Simulation summary

At the r2SCAN level, Li4CuZnSi2 (space group I-42d) shows a bulk modulus of 67 GPa. According to r2SCAN, Ni₅Ge₃ (space group #15) has a bulk modulus of 178 GPa. At the r²SCAN+U level, V₂Hf₂O₉ (space group #12) shows a bulk modulus of 116 GPa. According to r2SCAN, Sr₂Sb₂O₅ (space group #11) has a bulk modulus of 49 GPa. According to r2SCAN, Zn₆Ru (space group #225) (spin-unpolarized) has a bulk modulus of 120 GPa. At the r2SCAN level, Sn₆NiTm₂ (space group #65) shows a bulk modulus of 72 GPa. At the r2SCAN level, TaSn₂Pb₄AsO₁₃ (space group #7) shows a bulk modulus of 139 GPa. According to r2SCAN, ZrCuSiAs-type ZnLaAsO has a bulk modulus of 75 GPa. At the r2SCAN level, CdYbCs₂F₆ (space group #225) shows a bulk modulus of 57 GPa. At the r2SCAN level, ordered Ba₀.₂Sr₀.₈O (space group #12) shows a bulk modulus of 88 GPa. At the r2SCAN level, Cu₄TiSi (space group #63) shows a bulk modulus of 160 GPa. According to r2SCAN, SiAs₃ (space group #166) has a bulk modulus of 23 GPa.